DFT results

| Compound | Space group | Theory | Result | experiment |
|---|---|---|---|---|
| trigonal YZr2N3 | P-3m1, trigonal | r²SCAN | density 6.792 g/cm³; mean distance to the nearest neighbour 2.317 Å; lattice constant a 3.298 Å; lattice constant c 8.132 Å; mean distance from the Zr site to its 6 nearest neighbours 2.303 Å | - |
| orthorhombic Cs4CuBr3 | Cmmm, orthorhombic | r²SCAN | density 3.518 g/cm³; mean distance to the nearest neighbour 3.657 Å; lattice constant a 10.40 Å; lattice constant b 14.66 Å; lattice constant c 5.170 Å; mean distance from Cs to its 6 nearest neighbours 3.666 Å | - |
| triclinic MgCd4Se4S | P1, triclinic | HSE06 | density 4.931 g/cm³; mean distance to the nearest neighbour 2.565 Å; lattice constant a 6.051 Å; lattice constant b 7.403 Å; lattice constant c 7.411 Å; mean distance from S to its 4 nearest neighbours 2.536 Å | - |
| hexagonal In2N | P6_3mc, hexagonal | r²SCAN | density 7.815 g/cm³; mean distance to the nearest neighbour 2.378 Å; lattice constant a 3.396 Å; lattice constant c 10.37 Å; mean distance from the In site to its 3 nearest neighbours 2.382 Å | - |
| monoclinic Rb2LiAgThO4 | Cm, monoclinic | HSE06 | density 5.996 g/cm³; mean distance to the nearest neighbour 2.234 Å; lattice constant a 13.21 Å; lattice constant b 3.699 Å; lattice constant c 7.973 Å; β of the conventional cell 124.2 ° | - |
| tetragonal NaCdSb | P4/nmm, tetragonal | r²SCAN | density 5.177 g/cm³; mean distance to the nearest neighbour 3.036 Å; lattice constant a 4.637 Å; lattice constant c 7.674 Å; mean distance from the Cd site to its 4 nearest neighbours 2.957 Å | - |
| monoclinic NaTlFe2Se4 | C2, monoclinic | PBEsol | density 5.758 g/cm³; mean distance to the nearest neighbour 2.503 Å; lattice constant a 7.108 Å; lattice constant b 11.01 Å; lattice constant c 5.322 Å; β of the conventional cell 114.9 ° | - |
| tetragonal AgHg2GaSe4 | I-42m, tetragonal | r²SCAN | density 6.823 g/cm³; mean distance to the nearest neighbour 2.518 Å; lattice constant a 6.096 Å; lattice constant c 11.72 Å; mean distance from the Hg site to its 4 nearest neighbours 2.678 Å | - |
| rhombohedral Pb3MgPtTe5 | R3m, rhombohedral | r²SCAN | density 8.206 g/cm³; mean distance to the nearest neighbour 3.016 Å; lattice constant a 4.315 Å; lattice constant c 55.69 Å; mean distance from the Pt site to its 6 nearest neighbours 2.815 Å | - |
| rhombohedral RbKBaSrCl6 | R3, rhombohedral | r²SCAN | density 2.590 g/cm³; mean distance to the nearest neighbour 2.974 Å; lattice constant a 7.906 Å; lattice constant c 19.98 Å; mean distance from the Cl site to its 4 nearest neighbours 3.120 Å | - |
| monoclinic GaIn3BAs5 | Cm, monoclinic | r²SCAN | density 5.562 g/cm³; mean distance to the nearest neighbour 2.371 Å; lattice constant a 13.50 Å; lattice constant b 4.043 Å; lattice constant c 9.971 Å; β of the conventional cell 118.7 ° | - |
| hexagonal BaO | P6_3/m, hexagonal | r²SCAN | density 3.983 g/cm³; mean distance to the nearest neighbour 2.567 Å; lattice constant a 10.03 Å; lattice constant c 4.401 Å; shortest distance from Ba to another atom 2.567 Å | BaO (Fm-3m): density = 5.992 g/cm³ |
| rhombohedral HgO | R3m, rhombohedral | r²SCAN | density 10.37 g/cm³; mean distance to the nearest neighbour 2.221 Å; lattice constant a 3.793 Å; mean distance from the Hg site to its 4 nearest neighbours 2.269 Å | HgO (montroydite, Pnma): density = 11.193 g/cm³ (X-ray density from cell volume, diffraction) |
| triclinic Ge2Al3GaO8 | P1, triclinic | r²SCAN | density 3.594 g/cm³; mean distance to the nearest neighbour 1.772 Å; lattice constant a 4.992 Å; lattice constant b 5.415 Å; lattice constant c 8.147 Å; mean distance from Ga to its 4 nearest neighbours 1.841 Å | - |
| Fr4K2I5Br | C2/m | r²SCAN | density 4.292 g/cm³; mean distance to the nearest neighbour 3.701 Å; lattice constant a 28.12 Å; lattice constant b 5.322 Å; lattice constant c 9.221 Å; β of the conventional cell 109.1 ° | - |
| orthorhombic NbAgCo2Ni2 | Imm2, orthorhombic | PBEsol | density 9.885 g/cm³; mean distance to the nearest neighbour 2.471 Å; lattice constant a 4.660 Å; lattice constant b 4.700 Å; lattice constant c 6.689 Å; mean distance from Co to its 6 nearest neighbours 2.345 Å | - |